Computed values

formula  symmetry  case  functional  remark  result
tantalum carbide  Fm-3m  freestanding (110) thin film (t = 0.63 nm), at 300 K, for charge transport in the [001] direction in a slab of 4 atomic planes  PBEsol on rescaled r2SCAN geometries  not checked against measurements  ballistic conductance per width (Fermi level shifted by -0.2 eV) 5.49 G₀/nm; ballistic conductance per width (Fermi level shifted by -0.1 eV) 5.46 G₀/nm; ballistic conductance per width (Fermi level shifted by +0.1 eV) 5.35 G₀/nm; ballistic conductance per width (Fermi level shifted by +0.2 eV) 5.17 G₀/nm
sinoite (disilicon dinitride oxide)  -  Cr interstitial (Crᵢ), most stable configuration on the diffusion path  PBEsol  the supercell may bias an open shell's anisotropy; not checked against measurements  lowest principal value of the elastic dipole (positive if it expands the crystal) (charge +1, Fermi level at the valence band top) -4.9 eV; middle principal value of the elastic dipole (positive if it expands the crystal) (charge +1, Fermi level at the valence band top) -4.2 eV; highest principal value of the elastic dipole (positive if it expands the crystal) (charge +1, Fermi level at the valence band top) -3.0 eV
orthorhombic (Pca2_1) Hf₀.₅Zr₀.₅O₂(111) ferroelectric capacitor with Ru(0001) electrodes at zero bias  -  6 cation planes thick, ordered alloy, hcp Ru strained to fit the film, abrupt single-domain model, polarization counted from cubic fluorite, with Mo in place of the metal of the electrode's first plane at its top interface, polarized away from the top interface, at the interface that the polarization points toward  r2SCAN+rVV10  not checked against measurements  areal density of contacts from the film's Hf to the electrode's Ru 13.3 per nm²; shortest length of contacts from the film's Hf to the electrode's Ru 2.94 Å; mean length of contacts from the film's Hf to the electrode's Ru 3.25 Å
aniline adsorbed on bare rutile GeO2(110)  -  non-dissociative adsorption, θ = 0.93 nm⁻²  HSE06-D3//r2SCAN+rVV10  depends on the slab's thickness  adsorption energy (negative if bound) -2.26 eV
SiO₂(101) (α-cristobalite, 4.9 single silanols/nm²)  -  band of the rock of CH3 bonded to Al (mixed with the motion of the slab's own bonds; 2 modes per cell) at the reacting site after the step O-SiMe3* + AlMe2(OiPr) → O-AlMe(OiPr)* + SiMe4 (earlier: SiMe3(NMe2) binds at O-H and loses NMe2 as HNMe2), cell area 1.6 nm²  PBEsol  not checked against measurements; the product may have lower forms; less sure, as it couples to atoms that were held; rough, from few k-points  infrared intensity (per cell, summed over both in-plane directions) 160 km/mol
intermediate in the aqueous cleavage of the Si-Si bond of SiH(SiH3)2-SiH3 (a cluster model of silicon) by HF  -  1 further explicit water, etchant at 1 mol/L, associative path; at this point: adduct  ωB97M-V/SMD//B3LYP-D4  -  Si-Si Wiberg bond order (bond to the leaving group) 0.69; intrinsic atomic orbital charge on the central Si 0.47 e; intrinsic atomic orbital charge on the leaving Si 0.14 e; Si-F Wiberg bond order (new bond) 0.35
Mg-decorated Σ9 (221)[1-10] symmetric tilt grain boundary in fcc Ir  -  solute in place of Ir, solute density per area 2.25 nm⁻²  PBEsol + spin-orbit coupling + Landauer transport  the same calculation in r2SCAN missed its lab check on pure metals' clean boundaries; may not be converged  specific resistance added to the clean boundary's 0.156 fΩ m²; specific resistance 0.827 fΩ m²; mean electron reflection probability 60.8 %; Landauer conductance per area 0.7345 ×10¹⁵ S/m²
XeF₂ adsorbed on the clean In₀.₅Ga₀.₅As(110) surface  -  non-dissociative adsorption, θ = 0.69 nm⁻²  r2SCAN+rVV10  the alloy is an ordered stand-in; at best metastable, as a reacted form is lower in r2SCAN+rVV10  shortest bond from adsorbate F to surface In 2.30 Å; largest change in Xe-F bond length on adsorption 0.110 Å
amorphous oxide with a metal composition of In:Ga:Zn = 3:1:1  -  O atom (of a hydroxyl; neighbours Zn at 1.91 Å (which has 5 O), In at 2.15 Å (6 O), In at 2.59 Å (6 O); H at 0.999 Å; 1.0 Å from the defect) at interstitial H (charge -1; as a hydroxyl; nearest metals Zn at 2.3 Å, In at 2.4 Å, In at 2.5 Å, In at 3.0 Å and In at 3.2 Å)  r2SCAN  such values missed their lab check; a learned potential made the glass; it may ionize in a larger cell; metals trap two of the electrons, and in HSE06 such forms are almost never as stable as charge +1; the sign means little, as η is near 1  quadrupole coupling C_Q of ¹⁷O -4.12 MHz; field-gradient asymmetry η 0.97
erbium-doped HfO₂ in the polar Pca2_1 phase, Er on 6.25% of cation sites with compensating V_O on 1.56% of O sites  -  polar-phase (001) in-plane lattice, ε∥ = +2%, this phase in its lowest-energy epitaxial orientation, single quasirandom Hf₃₀Er₂O₆₃ supercell  LDA  not checked against measurements  energy relative to the polar Pca21 film -14.4 meV per formula unit
splitting of surface-bound SiH₄ into adsorbed SiH₃ and one hydrogen adatom on the silicon-terminated (110) face of Mo₃Si precovered with 17.7 fluorine atoms per square nanometer  -  surface cell area 1.35 nm²  harmonic transition-state theory on optB88-vdW//rev-vdW-DF2  the same calculation in rev-vdW-DF2 missed its lab check on clean surfaces' barriers; the surface itself rearranges; the layer rearranges into a higher form than its reference, and a lower one may exist; the barrier may be too high, as the path starts above the reactants' lowest state  log10 of the backward rate constant in s⁻¹ (300 °C, per site at unit coverages) 7.3
the reaction Rh(EtCp)(CO)2* → Rh(EtCp)(CO)* + CO* on Rh(111) precovered with 5.7 NH per nm²  -  1.57 nm² cell  optB88-vdW//rev-vdW-DF2  the same calculation in rev-vdW-DF2 missed its lab check on clean surfaces' barriers  activation barrier from the adsorbed reactant 0.18 eV; energy of the transition state relative to the gas-phase reactant -2.36 eV; energy of the transition state less that on the clean surface, both relative to the gas 1.01 eV
Ru  P63/mmc  Cu-Cl pair (Cu on Ru's site and Cl off-centre on a vacant Ru site), 96-site supercell, 3.50 Å apart, on lattice sites 3.79 Å apart, sharing 2 host neighbours, Cl beside 3 Ru  PBEsol on rescaled r2SCAN geometries  the same calculation in r2SCAN missed its lab check on indium's pairs in Cu and Ag; may include binding to the vacancy beside Cl  binding energy (positive if they attract) 0.015 eV
amorphous HfO₂/amorphous SiO₂ heterostructure  -  Si atom (bonded to 4 O at 1.58 to 1.72 Å; 4.2 Å from the defect's centre; 0.9 Å into the amorphous SiO2 from the interface) at interstitial H (charge +1; 0.9 Å into the amorphous SiO2 from the interface) in a stack  HSE06 ΔSCF  atoms' shifts narrowly missed their lab check; one small model of the interface; the frozen core made Si's shifts 12% too large in test molecules  core-level Si 2p binding-energy shift (relative to the same atom without the defect) 0.32 eV
the aqueous cleavage of the Si-Ge bond of Si(GeH3)2(OH)-GeH3 (a cluster model of SiGe) by HF2⁻ with NH4⁺  -  3 further explicit waters, etchant at 1 mol/L, its parts already together, associative path  ωB97M-V/SMD//B3LYP-D4  this method missed its lab check; ωB97M-V's barriers for Ge and SiGe are far above those from measured etch rates  gas-phase electronic part of the Gibbs energy barrier at 25 °C -12.8 kJ/mol; continuum solvation part of the Gibbs energy barrier at 25 °C 4.7 kJ/mol; zero-point part of the Gibbs energy barrier at 25 °C 10.0 kJ/mol; thermal enthalpy part of the Gibbs energy barrier at 25 °C -2.4 kJ/mol; entropic (-TΔS) part of the Gibbs energy barrier at 25 °C 60.1 kJ/mol
wurtzite ZnS with Ca on 25% of the cation sites  -  stress-free, one quasi-random Zn36Ca12S48 cell  r2SCAN+rVV10  -  volume per cation site 42.70 Å³; c/a ratio 1.583; mean internal parameter u 0.3842